Calculated properties

## Ce6HoO12 (space group R-3)
r²SCAN results
remark: 4f moments left out; the magnetic order is undecided
magnetic moment: 0.16 Bohr magnetons per atom

## ThRhSn (space group P-62m), (11-21) surface
r²SCAN results
surface energy: 1.20 J m⁻²

## Ca3Ge2P4 (space group P21/c)
HSE06 with spin-orbit coupling where it matters, at 300 K results
HSE06 electron DOS mass: 1.25 m₀

## Sc-Zr-Ru compound ScZrRu2 (space group Fm-3m, #225)
r²SCAN results
heat of formation: -0.72 eV atom⁻¹